First-principles data

| Crystal | Symmetry | Theory | Remark | Result | measured |
|---|---|---|---|---|---|
| TiNbGaC | #166 | DFT-r2SCAN | - | magnetic moment 0.00 μB per atom | - |
| SrAc2O4 | R-3m | DFT-r2SCAN | - | magnetic moment 0.00 μB per atom | - |
| Li17Fe6N12 | I222 | DFT-r2SCAN | the magnetic order is undecided | magnetic moment 0.00 μB per atom | - |
| V5Al2C3 | R-3m | DFT-r2SCAN | - | theoretical energy band gap 0.00 eV | - |
| RbKO | #216 | DFT-r2SCAN | - | enthalpy of formation -1.10 eV/atom | - |
| Gd6CoCl10 | #2 | r2SCAN+rVV10 | - | current spin polarization along the optimal direction 0.0 %; maximum altermagnetic spin splitting 0.00 eV; average altermagnetic spin splitting 0.000 eV | - |
| RbTaO2(SeO4) | #11 | DFT-HSE06 | - | theoretical energy band gap 5.00 eV | - |
| LaEuO2I2 | #51 | DFT-r2SCAN | - | mass density 5.98 g/cc; E_compound − E_competing phases 10 meV/atom; E_coh per atom 5.15 eV/atom; total DOS at the Fermi energy 0.65 per eV per atom | - |
| CsCuS | #63 | DFT-PBE | - | magnetic moment 0.00 μB per atom | - |
| NO2 | #204 | r2SCAN+D4 | - | magnetic moment 0.00 μB per atom | - |
| double perovskite Ca2LuTaO6 | - | DFT-PBE | - | theoretical energy band gap 3.97 eV | - |
| Li7Sn2 | P-3m1 | DFT-r2SCAN | - | mass density 2.97 g/cc; E_compound − E_competing phases -2 meV/atom; E_coh per atom 2.37 eV/atom; total DOS at the Fermi energy 0.22 per eV per atom | Li7Sn2 (Ge2Li7 type, Cmmm): density = 2.99 g/cm³ |